Simulation summary

| Crystal | Symmetry | System | Functional | Remark | Result |
|---|---|---|---|---|---|
| NiAuIn2 | P4/mmm | at 10 GPa | DFT-HSE06 | doubtful: it relaxed to a cell whose proportions differ from the given one's by over 8% | computed band gap 0.0 eV |
| RbInSbH | P3m1 | on the lattice of RbGaSbH | DFT-r2SCAN | - | static dielectric constant 9 |